Computed values

According to r²SCAN+rVV10, an O vacancy near the interface of a-HfO2 on ML WSe2 (6.3 Å into the amorphous HfO2 from interface 1, at a site bonded to 3 Hf) (remark: one site in one model; shallow levels aren't counted; a nearby site is lower; a lower state of another sort isn't counted; includes a wider rearrangement of the stack; a lower structure may be missing) has a stable charge state across the band gap of monolayer WSe2 of 2 e.

According to TASK, an O vacancy near the interface of a-Al2O3 on ML WSe2 (5.8 Å into the amorphous Al2O3 from interface 1, at a site bonded to 4 Al) (remark: one site in one model; shallow levels aren't counted; a lower structure may be missing) has a stable charge state across the band gap of monolayer WSe2 of 2 e.